crystal	symmetry	system	method	calculated width of the largest electronic gap close to E$_{F}$ [eV]	calculated HOMO-LUMO energy gap ΔE$_{HL}$ [eV]
monoclinic ZnCd$_{2}$Hg$_{3}$S$_{3}$Te$_{3}$	Cm	neutral Te-on-Hg antisite (site 2 of 2), 36 atoms per supercell	HSE06	0.556	0.556
AlB3N4	Pm	neutral N vacancy (site 3 of 4), 32-atom cell	rev-vdW-DF2	1.127	0.204